Simulation summary

| Compound | Symmetry | Case | Functional | Result |
|---|---|---|---|---|
| Ti3ZnB4 | Pmmm, orthorhombic | - | r2SCAN | permittivity at 633 nm (ε1) 1.4; permittivity at 633 nm (ε2) 23 |
| Cs3Mn2Br2Cl5 | I4/mmm, tetragonal | - | r2SCAN+U+rVV10 shifted to the HSE06 gap | onset of direct absorption at 1 per μm 5.43 eV; theoretical onset above band gap 0.26 eV; onset of direct absorption at 10 per μm 5.74 eV; direct absorption at 589 nm 0.00 per μm; efficiency of an ideal solar cell 0.5 μm thick by direct absorption 0.0 % |
| Ca4MgIn5 | P4/mmm, tetragonal | - | r2SCAN | colour CIELAB (L*) 82; colour CIELAB (a*) 9; colour CIELAB (b*) 3; colour CIELAB (C*) 9 |
| AgAuSb4 | P2/m | - | r2SCAN+rVV10 | volume 25 Å³ per atom |
| Bi4Pd6O19 | I23, cubic | - | r2SCAN | absorption of a small sphere in water (400 to 700 nm) 6.7 μm²/μm³; absorption of a small sphere in water (700 to 1350 nm) 2.5 μm²/μm³ |
| LaCu2Sb2 | Cmcm, orthorhombic | - | r2SCAN | mean interband ε2 from 800 to 2500 nm 24 |
| Ba6Pt3Au | P21/m | - | r2SCAN | states at Fermi level with spin-orbit coupling 0.63 per eV per atom |
| La2RhPd3P4 | P-4m2, tetragonal | - | r2SCAN | interband ε2 (3 eV) 12; interband ε2 (5 eV) 7.7 |
| Y4Ir3Ga16 | P4/mmm, tetragonal | 193Ir Mössbauer spectrum | r2SCAN | mean isomer shift against Ir metal -0.18 mm/s |
| MgZrHg2 | P4/mmm, tetragonal | - | r2SCAN | mean Bader basin volume (Mg) 6.5 Å³; mean Bader basin volume (Zr) 16.9 Å³; mean Bader basin volume (Hg) 29.6 Å³ |
| C7H6OS | P-1, triclinic | - | r2SCAN+rVV10 | volume 10 Å³ per atom |
| Ag3(PO4)2 | P-1, triclinic | - | r2SCAN | states at the Fermi level per eV per atom of its element (Ag 4d) 0.19; states at the Fermi level per eV per atom of its element (P 3p) 0.005; states at the Fermi level per eV per atom of its element (O 2p) 0.071 |